Simulation summary

compound	space group	case	lab value	functional	result
TiNi3Al2	P4/mmm	-	-	DFT-LDA	density of electronic states g(E) within roughly 0.2 eV on either side of the Fermi level 0.823 states/eV per atom
ZnInMg2Sr	I4mm	using the SrMg2InSn cell parameters	-	optB88-vdW	density of electronic states g(E) within roughly 0.2 eV on either side of the Fermi level 0.630 states/eV per atom
Zr2TaC3	Immm	-	-	MS-B86bl	density of electronic states g(E) within roughly 0.2 eV on either side of the Fermi level 0.236 states/eV per atom
Hf2MoPd	Fm-3m	-	-	r2SCAN meta-GGA	density of electronic states g(E) within roughly 0.2 eV on either side of the Fermi level 0.374 states/eV per atom; average Fermi velocity 4.443 10⁵ m/s; GH 76.68 GPa; VRH Young's modulus 200.4 GPa; C11 292.2 GPa; C12 113.1 GPa
MnF3	Pm-3m	-	MnF3 (monoclinic, C2/c): ordered moment 4 μB (for Mn, 4.2 K)	optB88-vdW	density of electronic states g(E) within roughly 0.2 eV on either side of the Fermi level 0.138 states/eV per atom; spin polarization near the Fermi level 100 %; maximum spin magnetic moment on a single atom 3.674 μ_B
InSc2Al	Pmmm	-	-	HSE12s	density of electronic states g(E) within roughly 0.2 eV on either side of the Fermi level 0.591 states/eV per atom; average Fermi velocity 3.979 10⁵ m/s; GH 54.40 GPa; VRH Young's modulus 132.0 GPa; polycrystalline Poisson's ratio ν (Hill average) 0.213; aggregate compressional wave velocity VP 5.705 km s⁻¹
CoTa5	Cmmm	-	-	r2SCAN meta-GGA	density of electronic states g(E) within roughly 0.2 eV on either side of the Fermi level 0.663 states/eV per atom; spin polarization near the Fermi level -5.30 %; maximum spin magnetic moment on a single atom 1.429 μ_B
Al3PdTi2	R-3m	-	-	vdW-DF-cx	density of electronic states g(E) within roughly 0.2 eV on either side of the Fermi level 0.906 states/eV per atom; spin polarization near the Fermi level -11.95 %; maximum spin magnetic moment on a single atom 0.540 μ_B
Ag2Cu3Pt	P-3m1	-	-	DFT-LDA	density of electronic states g(E) within roughly 0.2 eV on either side of the Fermi level 0.323 states/eV per atom
NbSiP	P4/nmm	+3% shear strain between [001] and [110]	-	r2SCAN meta-GGA	density of electronic states g(E) within roughly 0.2 eV on either side of the Fermi level 0.190 states/eV per atom; strain energy Es 1.221 meV per atom; shear stress component 1.431 GPa
NiCrO3	R-3	-	-	DFT-LDA	density of electronic states g(E) within roughly 0.2 eV on either side of the Fermi level 0.604 states/eV per atom; maximum spin magnetic moment on a single atom 1.543 μ_B
Ga2Ag3Ca	Cmmm	-1% (001) biaxial strain	-	HISS	density of electronic states g(E) within roughly 0.2 eV on either side of the Fermi level 0.244 states/eV per atom; strain energy Es 1.638 meV per atom; average in-plane stress (σxx + σyy)/2 (tensile > 0) -1.445 GPa